Simulation summary

* Li2Si2O5 (space group Ccc2): r2SCAN meta-GGA computed band gap 5.95 eV
* Pt<sub>7</sub>Au<sub>2</sub> (space group #162), (11-20) slab: r2SCAN+rVV10 surface energy per unit area 2.04 J m-2
* Y<sub>4</sub>AlSe<sub>3</sub> (space group #221): r2SCAN meta-GGA λ⟨ω²⟩ (r2SCAN, with any SOC correction) 71 meV², ω<sub>log</sub> (r2SCAN, with any SOC correction) 15.6 meV
* Ga<sub>4</sub>SnSb<sub>2</sub>S (space group #121): r2SCAN+rVV10 BTE-calculated LTC along the a axis at 300 K using r2SCAN 9.90 W m⁻¹ K⁻¹, BTE-calculated b-direction phonon thermal conductivity κ<sub>ph</sub> at 300 K in r2SCAN 9.90 W m⁻¹ K⁻¹, κ<sub>L</sub>,c(300 K) from DFT (r2SCAN) + phonon BTE 7.88 W m⁻¹ K⁻¹, phonon mean free path at 50% cumulative lattice thermal conductivity at 300 K (BTE, r2SCAN) 147.1 nm, direction-averaged phonon thermal conductivity of the isotopically pure crystal at 300 K from the Boltzmann transport equation with r2SCAN 9.35 W m⁻¹ K⁻¹, r2SCAN+rVV10 four-phonon scattering fraction for heat-carrying modes at 300 K 11 %
* MoO<sub>2</sub> (space group #62): Boltzmann equation in the hybrid HSE06 κ<sub>C</sub>/(κ<sub>P</sub> + κ<sub>C</sub>) at 300 K (phonon BTE, HSE06) 1.83 %, HSE06 Boltzmann-transport lattice thermal conductivity anisotropy (highest/lowest direction) at 300 K 1.63, lattice thermal conductivity along the least conductive direction at 300 K (BTE, HSE06) 16.82 W m⁻¹ K⁻¹, mean relative phonon linewidth at 300 K (HSE06) 0.6 %, orientation-averaged phonon thermal conductivity at 300 K calculated with the HSE06 hybrid functional 22.29 W m⁻¹ K⁻¹
* AcPtGe<sub>3</sub> (space group #107): Ziman's formula (on r2SCAN's electron-phonon coupling, with PBEsol's spin-orbit correction) (1/ρ)(dρ/dT) of the phonon-limited resistivity at 300 K in r2SCAN with any SOC correction 0.355 % per K
* TiSnO4 (space group I41md): r2SCAN+rVV10 enthalpy of formation -2.62 eV atom⁻¹
* Cu2SiSe3 (space group Cc): r2SCAN+rVV10 BTE-calculated LTC along the a axis at 300 K using r2SCAN 3.97 W m⁻¹ K⁻¹, BTE-calculated b-direction phonon thermal conductivity κ<sub>ph</sub> at 300 K in r2SCAN 4.00 W m⁻¹ K⁻¹, κ<sub>L</sub>,c(300 K) from DFT (r2SCAN) + phonon BTE 4.13 W m⁻¹ K⁻¹, phonon mean free path at 50% cumulative lattice thermal conductivity at 300 K (BTE, r2SCAN) 155.3 nm, direction-averaged phonon thermal conductivity of the isotopically pure crystal at 300 K from the Boltzmann transport equation with r2SCAN 4.02 W m⁻¹ K⁻¹, 4ph scattering rate Γ<sub>4ph</sub> normalised by the total rate for heat-carrying modes at 300 K (BTE with r2SCAN force constants) 14.9 %
* SmIrSb (space group Pnma), (301) surface: r2SCAN+rVV10 work function 3.50 eV
* HfFe6Ga6 (space group Immm): r2SCAN meta-GGA G-modulus 78 GPa, elastic modulus 197 GPa
* ZrTeS (space group #156): rev-vdW-DF2 enthalpy of formation -1.26 eV atom⁻¹
* Ba3ZnTa2O9 (space group P-3m1): DD-r2SCANH with spin-orbit coupling computed band gap 5.75 eV
* Eu2AsI (space group R-3m): r2SCAN meta-GGA mean atomic volume 33.3 Å^3/atom
* ordered Ba<sub>0.5</sub>Sr<sub>0.5</sub>V<sub>2</sub>N<sub>4</sub> (space group #162): r2SCAN meta-GGA mean atomic volume 14.8 Å^3/atom
* Mg2GaAsN4 (space group Pmn21): r2SCAN meta-GGA ε<sub>∞</sub> (r2SCAN) 4.68
* Na<sub>2</sub>CeO<sub>3</sub> (space group #15): HSE06, with a core hole and no reference average O 1s core-electron binding energy (CEBE) computed with a core hole in HSE06 525.77 eV
* Mn<sub>5</sub>Al (space group #12): r2SCAN meta-GGA volumetric mass density 5.80 g/cc, formation energy with respect to competing phases 8 meV per atom, cohesive energy per atom 3.40 eV atom⁻¹, density of states at the Fermi level 0.52 per eV per atom
* Cu<sub>2</sub>CdSnTe<sub>2</sub>S<sub>2</sub> (space group #5): r2SCAN+rVV10 with the gap of HSE06, with independent particles imaginary refractive index k of the film at 365 nm 1.01, film n at 365 nm 3.03
* AgV<sub>3</sub>O<sub>8</sub> (space group #11): DD-RSH-CAM with spin-orbit coupling computed band gap 3.10 eV
* double perovskite La<sub>2</sub>ZnTiO<sub>6</sub>: derived from first-order quasi-harmonic phonons in HSE06 (with r2SCAN's k-mesh correction) mean linear CTE mismatch with 17 × 10⁻⁶/K at 300 K (HSE06) 7.45 ppm/K
* Ba<sub>5</sub>Sb<sub>2</sub>O<sub>2</sub> (space group #46): HSE06 hybrid DFT computed smallest direct gap 1.69 eV
* MnNi<sub>4</sub> (space group #65): r2SCAN meta-GGA net magnetization 1.26 μB per atom [experiment: Ni0.8Mn0.2 (alloy): saturation moment per atom = 0.43 μB (96 K, at elevated temperature, not extrapolated to 0 K, magnetization)]
* CaBi2Ta2O9 (space group I4/mmm), (105) surface: r2SCAN meta-GGA ionization energy 6.51 eV
* K<sub>2</sub>PtTe<sub>2</sub> (space group #36): r2SCAN+rVV10 G-modulus 9 GPa, elastic modulus 24 GPa